Computed values

Q: What does r²SCAN give for IrLa<sub>6</sub>Pt<sub>2</sub>Ru in R3, no. 146?
A: The main component V<sub>zz</sub> of the EFG tensor at Ir is -4.24 ×10²¹ V/m² and the (V<sub>xx</sub> − V<sub>yy</sub>)/V<sub>zz</sub> at the Ir site is 0.00.

Q: What does HSE06 + spin-orbit coupling give for free carriers (electrons) in α-zinc diphosphide in P4<sub>3</sub>2<sub>1</sub>2, no. 96?
A: The Seebeck coefficient α for a doping density of 1e+18/cm³ at 600 K is -610 μV K⁻¹, the Seebeck coefficient α for a doping density of 1e+19/cm³ at 600 K is -412 μV K⁻¹, the Seebeck coefficient α for a doping density of 1e+20/cm³ at 600 K is -218 μV K⁻¹ and the Seebeck coefficient α for a doping density of 1e+21/cm³ at 600 K is -76 μV K⁻¹.

Task: estimate the r²SCAN with HSE06 band edges result for La at the Ba position in barium orthovanadate in R-3m, no. 166 (Wyckoff 6c, x = 0, y = 0, z = 0.21, in the chemical potential limit that most favors the defect) (remark: further charges may be stable).
Answer: defect formation energy with E<sub>F</sub> halfway between the VBM and CBM -0.57 eV

Q: What does r²SCAN + spin-orbit coupling give for FeIrSi<sub>2</sub>Y<sub>2</sub> in P-4m2, no. 115?
A: The magnetic anisotropy energy density is 0.18 MJ/m³.

Task: estimate the r²SCAN+D3 result for C15 Cu<sub>2</sub>Mg.
Answer: v<sub>L</sub> 5.27 km/s, speed of sound (shear) 2.69 km/s and Debye temperature (Θ<sub>D</sub>) 374 K
As measured, it has a Debye temperature of 336 K (C15, from elastic constants).

Task: estimate the r²SCAN with HSE06 band edges result for Cl at the O position in GeInO<sub>3</sub> in P-31m, no. 162 (growth conditions most conducive to defect formation).
Answer: defect formation energy with E<sub>F</sub> halfway between the VBM and CBM 0.42 eV

Task: estimate the DD-RSH-CAM result for a S vacancy in Pt<sub>2</sub>RbS<sub>3</sub> in R-3m, no. 166.
Answer: (+2/+1) defect level above the top of the valence band 0.23 eV

Q: What does r²SCAN give for TiIrSn in Pnma?
A: The main component V<sub>zz</sub> of the EFG tensor at Ir is 10.1 ×10²¹ V/m² and the (V<sub>xx</sub> − V<sub>yy</sub>)/V<sub>zz</sub> at the Ir site is 0.93.

Task: estimate the GW (G₀W₀@r²SCAN) result for InMgO<sub>4</sub>Rh in P4<sub>1</sub>22, no. 91.
Answer: calculated band gap E<sub>g</sub> 2.57 eV

Task: estimate the r²SCAN result for Ca at the Zr position next to N at the O position in m-zirconium(IV) oxide.
Answer: metastable (+4/+3) defect level above the top of the valence band -0.51 eV and metastable (−2/−3) defect level above the top of the valence band 1.62 eV

Task: estimate the r²SCAN + spin-orbit coupling result for CCo<sub>2</sub>FeZn in C2/m, no. 12.
Answer: orbital moment μ<sub>L</sub> of Fe for spins parallel to [0.44 0 1] 0.060 Bohr magnetons, orbital moment μ<sub>L</sub> of Co for spins parallel to [0.44 0 1] 0.054 Bohr magnetons, orbital moment μ<sub>L</sub> of Fe for spins parallel to [1 0 −0.81] 0.048 Bohr magnetons and orbital moment μ<sub>L</sub> of Co for spins parallel to [1 0 −0.81] 0.058 Bohr magnetons

Q: What does r²SCAN with HSE06 band edges give for Sn at the Bi position in tetragonal scheelite bismuth vanadium tetraoxide in I4<sub>1</sub>/a, no. 88?
A: The classical NMP hole-capture barrier (initial charge state -1) is 0.38 eV.

Task: estimate the r²SCAN shifted to the HSE06 gap + spin-orbit coupling result for At<sub>2</sub>Cs in I4/mmm, no. 139.
Answer: RI at 589 nm 1.74

Q: What does r²SCAN+rVV10 give for the 197Au Mössbauer effect in AuMgRbSe<sub>2</sub> in Cmme, no. 67?
A: The QS(Au) is -5.26 mm/s, the main component V<sub>zz</sub> of the EFG tensor at Au is -47.4 ×10²¹ V/m² and the (V<sub>xx</sub> − V<sub>yy</sub>)/V<sub>zz</sub> at the Au site is 0.53.

Task: estimate the r²SCAN+rVV10 result for Pd<sub>2</sub>Te<sub>6</sub>V in C2/m, no. 12.
Answer: total magnetic moment per atom 0.00 μB/atom

Task: estimate the r²SCAN+rVV10 with HSE06 band edges result for the CdZnTe<sub>2</sub>(100) (P-4m2) [zincblende (110)]/bismuth sulfide (100) (Pnma) interface.
Answer: conduction band step from the substrate to the film 0.98 eV